PBEsol predicts that In2GaAlO6 (Cm) has a mean atomic volume of 11.2 A^3/atom. PBE+U predicts that MnTi2As2O10 (P2_1/c) has a magnetization M of 0.33 μB/atom. r²SCAN predicts that pyrochlore Bi2Ti2O7 (remark: doubtful) has a harmonic average of the effective mass of holes over crystal directions of 3.503 mₑ. GFN1-xTB (tight binding) gives CSi13 (R3) an electron effective mass m* of 0.43 mₑ. PBEsol gives InGaAl2N4 (P-42m) (remark: without LO-TO splitting) a highest phonon wavenumber at q = 0 (without LO–TO splitting) of 667 cm⁻¹. vdW-DF-cx predicts that Ba2CdTeS6 (I4/m) has an average DOS within approximately ±0.2 eV of the Fermi level of 0.183 states/eV per atom. PBE+D3 gives Bi2O2Se (R-3m) an elastic modulus C11 of 123.9 GPa, an elastic modulus C12 of 53.19 GPa, an elastic modulus C13 of 17.19 GPa, an elastic modulus C33 of 38.24 GPa and an elastic modulus C44 of -6.33 GPa. AM05 gives matlockite-type BaFCl (+1% uniaxial strain along [110]) a harmonic average of the effective mass of holes over crystal directions of 1.579 mₑ, a strain energy of 0.299 meV atom⁻¹ and a uniaxial stress (tension positive) of 0.460 GPa. PBE predicts that MgCo2O4 (Pmmn) has a unit-cell parameter a of 5.627 angstrom, a unit-cell parameter b of 9.983 angstrom, a cell length c of 4.875 angstrom, a crystal density of 5.000 g cm⁻³, a mean nearest-neighbour distance of 1.927 angstrom and a minimum pair distance r_min around Co sites of 1.894 angstrom. PBE predicts that In5AlN6 (P3m1) (+1.5% biaxial strain in the (0001) plane, other dimensions held) has a strain energy of 5.677 meV atom⁻¹ and a half-trace of the in-plane stress tensor (compression negative) of 4.258 GPa. revTPSS gives TiMoSe2Te2 (Pm) an average DOS within approximately ±0.4 eV of the Fermi level of 0.628 states/eV per atom. PBEsol gives Cu2CdSnO4 (P-3m1) (at 15 GPa) a N(E_F) of 0.385 states/eV per atom, a DOS spin polarization near E_F of -29.44 % and a maximum local spin moment of 0.142 μ_B.